According to r²SCAN, Sr2Cu3Sn5 in Ibam has an average Bader volume per Sr atom of 20.0 Å³, an average Bader volume per Cu atom of 18.6 Å³ and an average Bader volume per Sn atom of 28.2 Å³.
According to r²SCAN, Ni2ZnGe in P4/mmm has an unsigned quadrupole coupling constant (QCC) of Zn of 8.51 MHz, a highest nuclear quadrupole resonance frequency of zinc of 2.55 MHz, a Vzz at the Ge nucleus of 3.03 ×10²¹ V/m², a η of the EFG at Ge of 0.00, an unsigned quadrupole coupling constant (QCC) of Ge of 14.4 MHz and a highest nuclear quadrupole resonance frequency of germanium of 2.39 MHz.
According to HSE06, Cs6Cd2O5 in Cm has a calculated bandgap energy of 2.6 eV.
At the r2SCAN+rVV10 level, AgIn2Te4 in I-4 shows a Vzz at the Ag nucleus of -0.51 ×10²¹ V/m², a η of the EFG at Ag of 0.00, a Vzz at the Te nucleus of -20.9 ×10²¹ V/m² and a η of the EFG at Te of 0.58.
According to r2SCAN shifted to the HSE06 gap with spin–orbit coupling, PbSnI4 in C2/m has a calculated absorption edge offset above Eg of 0.10 eV, an absorption threshold for vertical transitions at α = 10 μm⁻¹ of 2.65 eV, an absorption coefficient at 589 nm from direct transitions of 1.1 per μm and a η_max of an ideal 0.5 μm thick solar cell (direct transitions only) of 19.6 %.
According to r²SCAN, YNiSi in Pnma has an elastic modulus c11 of 189 GPa, an elastic modulus c12 of 58.4 GPa, an elastic modulus c13 of 79.0 GPa, an elastic modulus c22 of 229 GPa, an elastic modulus c23 of 97.6 GPa and an elastic modulus c33 of 164 GPa.
According to r²SCAN, Ca2Pt3AgGe4 in P-4m2 has a distance between the nearest platinum and germanium atoms of 2.45 Å, a distance between the nearest silver and germanium atoms of 2.57 Å and a distance between the nearest calcium and germanium atoms of 3.30 Å.
According to r²SCAN, antiperovskite Ca3SnN has an E_form of -0.9 eV per atom.